Computed values

1. hydroxylated bixbyite Y2O3(111), with 3.1 bridging OH per nm², etch step *Y + *OH + HCl(g) + H2O(g) → *Y-Cl + H2O(g) + H2O(g) (HCl turning OH into H2O, with H2O as the proton's relay), 1.94 nm² supercell: r²SCAN+rVV10 r(Y-Cl) at the TS, bond formed 3.30 Å, O-H distance at the transition state (a bond that the reaction forms, shorter of two) 1.30 Å, O-H distance at the transition state (a bond that the reaction forms, longer of two) 1.38 Å, Cl-H separation at the saddle point (bond broken in the reaction) 1.43 Å, O-H separation at the saddle point (bond broken in the reaction) 1.14 Å, O–Y separation at the saddle point (shortest of 3 bonds broken in the reaction) 2.40 Å